formula, symmetry, case, method, remark, result
BaO, P63/mmc, "(10-10) surface, 7.8 Å film", HSE06, -, average nearest-neighbor distance ⟨d_NN⟩ 2.529 angstrom; separation of the film's two opposite outermost atomic planes 5.271 angstrom; shortest interatomic distance d_min 2.518 angstrom
Cd₆SSe₂Te₃, Cm, -, r²SCAN+D4, doubtful: it includes the strain energy of another functional's geometry, formation enthalpy -0.6 eV per atom
Ag4ZnIn2, C2/m, "(100) surface, 11.9 Å film", SG4, doubtful, average DOS within approximately ±0.2 eV of the Fermi level 0.318 states/eV per atom
CoIn₅Yb, P4/mmm, "V_Co⁰, 28-atom simulation cell, with respect to the elemental phases", MACE-MPA-0 (machine-learned potential), -, defect formation enthalpy ΔH_f 0.4 eV
ordered Ta₀.₃₇₅Nb₀.₆₂₅P, P1, "V_Ta⁰ (site 1 of 2), 32-atom simulation cell, with respect to the elemental phases", r2SCAN, -, defect formation enthalpy ΔH_f 4.6 eV
Hf₂N₃Y₂(0 1 0) surface, C2/m, d_slab = 6.7 Å, PBEsol, -, surface energy γ 2.1 J/m^2
YNbSi, P4/nmm, "Sc substituting for Nb, 1 in 8", GAM, doubtful: it includes the strain energy of another functional's geometry, substitutional energy 0.8 eV
CuLaPdY, F4̄3m, -, r²SCAN+SOC, doubtful: it includes the strain energy of another functional's geometry, formation enthalpy -0.5 eV per atom
Mg2SeTe, P4/mmm, -, SevenNet-0 (machine-learned potential), -, minimum optical phonon frequency ω_min at the Γ point (imaginary modes negative) 10.71 1/cm
Ag₂S(0 0 1) surface, P2₁2₁2₁, d_slab = 10.6 Å, r²SCAN+D3(BJ), doubtful: it includes the strain energy of another functional's geometry, surface energy γ 0.7 J/m^2
Sc6In2N, Fm-3m, -, PBEsol, -, cell volume per atom 20 Å3/atom
ordered NiSe₀.₅S₁.₅, P3̄m1, -, r²SCAN+D3(BJ), -, cell volume per atom 16 Å3/atom
Ag₆Cu(112̄0) surface, R3̄m, d_slab = 5.7 Å, r2SCAN, -, surface energy γ 1.1 J/m^2
HgP₂Sr₂, Cmc2₁, "Te_P (8-fold site), on 1 of 12 sublattice sites", r2SCAN, -, a 4.417 angstrom; b lattice parameter 16.65 angstrom; lattice parameter c 7.583 angstrom; avg. dopant–NN distance (8 neighbors) 3.300 angstrom; volume change per atom 3.191 %
C₂GeNb₄Sb(112̄0) surface, P6̄m2, d_slab = 4.9 Å, r2SCAN, -, average DOS within approximately ±0.2 eV of the Fermi level 0.501 states/eV per atom
ordered W₀.₅Mo₀.₅S₀.₅Se₁.₅, P6̄m2, "Nb_Mo, on 1 of 6 sublattice sites", r2SCAN, -, theoretical largest energy gap near the Fermi level 0.395 eV; theoretical HOMO-LUMO gap 0.000 eV